Computed values

At the r2SCAN with spin–orbit coupling level, KLiSnAs2 (C2/m) shows a r²SCAN bandgap including SOC of 0.25 eV. According to r2SCAN with spin–orbit coupling, LiBaB9O15 (R3c) has a r²SCAN bandgap including SOC of 6.25 eV. At the r2SCAN with spin–orbit coupling level, C8N4S3 (P2_1/c) shows a r²SCAN bandgap including SOC of 1.65 eV. According to r2SCAN with spin–orbit coupling, CsY(CO3)2 (C2/c) has a r²SCAN bandgap including SOC of 4.86 eV. At the r2SCAN with spin–orbit coupling level, HgCdTe2 (Pmn2_1) shows a r²SCAN bandgap including SOC of 0.10 eV. According to r2SCAN with spin–orbit coupling, Cs2Se5 (C2/m) has a r²SCAN bandgap including SOC of 1.14 eV. At the r2SCAN with spin–orbit coupling level, CaNiO3 (P6_3/mmc) shows a r²SCAN bandgap including SOC of 1.57 eV. At the r2SCAN with spin–orbit coupling level, TiGeO4 (Cmmm) shows a r²SCAN bandgap including SOC of 1.71 eV. At the r2SCAN with spin–orbit coupling level, Na2LiInBr4 (Cmcm) shows a r²SCAN bandgap including SOC of 3.75 eV. At the r2SCAN with spin–orbit coupling level, NaCaBiCl6 (P-31c) shows a r²SCAN bandgap including SOC of 3.48 eV. At the r2SCAN with spin–orbit coupling level, Sn5TeSe4 (I4) shows a r²SCAN bandgap including SOC of 0.29 eV. In experiments on SnSe0.8Te0.2 (alloy, Pnma), the optical gap is 0.6 eV (298 K, Te content approximately 20%, near solubility limit). At the r2SCAN with spin–orbit coupling level, lanthanum tantalate (C2/c) shows a r²SCAN bandgap including SOC of 4.63 eV. According to r2SCAN with spin–orbit coupling, BaMgSn (P63/mmc) has a r²SCAN bandgap including SOC of 0.00 eV. At the r2SCAN with spin–orbit coupling level, silver metavanadate (P2_1/m) shows a r²SCAN bandgap including SOC of 1.74 eV. At the r2SCAN with spin–orbit coupling level, Ag3InGa8Se14 (Cm) shows a r²SCAN bandgap including SOC of 1.96 eV. At the r2SCAN with spin–orbit coupling level, C15H20N4 (C2/m) shows a r²SCAN bandgap including SOC of 2.38 eV.